InAlSe3 in C2/m was studied in MACE-MPA-0 (machine-learned potential), where its bulk modulus B equals 46 GPa.

Within PET-OMAD-S (machine-learned potential), TiNbCSi in R3m is found to have a bulk modulus B of 172 GPa.

Ga3PAs2 in P3m1 (cell parameters taken from Al3PAs2) was studied in MACE-MPA-0 (machine-learned potential), where its bulk modulus B equals 76 GPa.

ordered ReS1.5Se0.5 in P3m1 was studied in optB88-vdW, where its bulk modulus B equals 42 GPa.

InB2P2As in I-4m2 was studied in PET-OMat-S (machine-learned potential), where its bulk modulus B equals 104 GPa.

Within r²SCAN, TiNbSi2 in P4/mmm is found to have a bulk modulus B of 137 GPa.

carborundum in R-3m was studied in PET-OMAD-S (machine-learned potential), where its bulk modulus B equals 196 GPa. In the lab, SiC (phase not stated) shows a bulk modulus of 224 GPa.

Within AM05, In2GaAlSb4 in P-42m is found to have a bulk modulus B of 40 GPa.

Within PET-OMAD-S (machine-learned potential), Sc2InAlN4 in P2/m is found to have a bulk modulus B of 207 GPa.

HfZr2N3 in P-3m1 was studied in GGA-PBEsol, where its bulk modulus B equals 276 GPa.

GeSn4C in Imm2 was studied in PET-MAD-S 1.6 (machine-learned potential), where its bulk modulus B equals 60 GPa.

elemental silicon-III was studied in LDA, where its bulk modulus B equals 89 GPa. Experiment gives Si (Ia-3) a bulk modulus of 117 GPa (Si-III (bc8), pressure derivative fixed at 5, compression).